Computed values

## pristine Ni(111), surface Ni atom (bonded to H and 9 Ni, and to S of the adsorbate; 0.1 Å above the adsorbate-free surface's top heavy atom) beside reacted EtSH (split into C2H5S (on Ni) and H (on Ni)), 1.20 nm⁻² coverage
RPBE ΔSCF on r²SCAN+rVV10 geometries results
remark: its lab check passed, but had no case like this; other products may be lower; about the mean of a spin-split line
Ni 2p3/2 binding energy shift relative to the substrate peak: 0.26 eV